| Crystal | System | Theory | Remark | net atomic charge on the attacked Ge (Bader) [e] | net Bader charge on the departing O [e] |
|---|---|---|---|---|---|
| non-crystalline GeO2 | reaction Ge-O + H2 → Ge-H + H-O of one molecule with one Ge-O bond, local environment of one typical 1.75 Å bond before the molecule approaches: 4 O around the attacked Ge, 2 Ge around the departing O, with a 132° bond angle at the latter | r²SCAN+rVV10 | a learned potential made the glass | 2.50 | -1.26 |